DFT results

r2SCAN predicts that Rh₂Eu₃B₂N₃ (I4/mmm) has a calculated energy band gap of 0.0 eV. r2SCAN predicts that Mg2FeRh3 (P4/mmm) has a calculated energy band gap of 0.0 eV. HSE06 gives Ba5Re3O15F (P63cm) a calculated energy band gap of 4.1 eV. r2SCAN predicts that Zn₁₂Ag₃Cu (P4/mmm) has a calculated energy band gap of 0.0 eV. HSE06 predicts that Tm₃O₄Cl (Cmcm) (remark: 4f levels left out) has a calculated energy band gap of 5.7 eV. r2SCAN predicts that In₂AuSr₈ (C2/m) has a calculated energy band gap of 0.0 eV. HSE06 predicts that BiAg₂LaO₂Se₂ (P4mm) has a calculated energy band gap of 1.1 eV. r2SCAN gives In₄YNaS₈ (R3m) a calculated energy band gap of 1.0 eV. HSE06 predicts that Na3La2UTe6 (C2/m) has a calculated energy band gap of 1.4 eV. HSE06 predicts that BaBSe₃ (C2/m) has a calculated energy band gap of 0.0 eV. HSE06 gives Rb3CrF7 (P4/mbm) a calculated energy band gap of 2.7 eV. r2SCAN gives Zn₂Au₄AgSi (R3̄m) a calculated energy band gap of 0.0 eV. HSE06 gives Sc2TeS (P63/mmc) a calculated energy band gap of 0.0 eV. HSE06 gives AsS₂ (P1̄) a calculated energy band gap of 2.3 eV. HSE06 predicts that VMn₂O₄ (Cm) has a calculated energy band gap of 1.1 eV. r2SCAN gives Ce2VCdAs2O2 (P-4m2) a calculated energy band gap of 0.0 eV. r2SCAN gives Ag₂Rb₃F₉ (P3̄m1) a calculated energy band gap of 1.2 eV. r2SCAN+rVV10 gives Cd(BrO₃)₂·2H₂O (P2₁2₁2₁) a calculated energy band gap of 4.8 eV. r2SCAN gives Cu₄NiY (P6̄m2) a calculated energy band gap of 0.0 eV. HSE06 gives ScEr₂Li₃Se₆ (C2/m) (remark: 4f levels left out) a calculated energy band gap of 2.3 eV. HSE06 predicts that RuRhBaO₆ (P312) has a calculated energy band gap of 1.0 eV. r2SCAN predicts that Al₁₅HfTb₄ (R3̄m) (remark: 4f levels left out) has a calculated energy band gap of 0.0 eV. HSE06 gives SnInSb (P6₃mc) a calculated energy band gap of 0.0 eV. HSE06 predicts that CsK3Na2Bi2 (P3m1) has a calculated energy band gap of 0.4 eV. HSE06 predicts that TlIF₄ (C2/c) has a calculated energy band gap of 4.3 eV. r2SCAN+rVV10 gives NpNaH₂Cl₈ (P1̄) a calculated energy band gap of 1.0 eV. HSE06 predicts that USrCsBr₆ (P3̄1c) has a calculated energy band gap of 3.3 eV. HSE06 gives AgCeFr₂Cl₆ (Fm3̄m) a calculated energy band gap of 4.7 eV. r2SCAN predicts that TaV2Al4 (I4/mmm) has a calculated energy band gap of 0.0 eV. HSE06 gives Hg₂LiK₃F₉ (P3̄m1) a calculated energy band gap of 0.0 eV. HSE06 gives CrLiSi₂O₆ (P2₁/c) a calculated energy band gap of 5.3 eV. HSE06 predicts that Ca₄Se₃ (R3̄m) has a calculated energy band gap of 0.0 eV.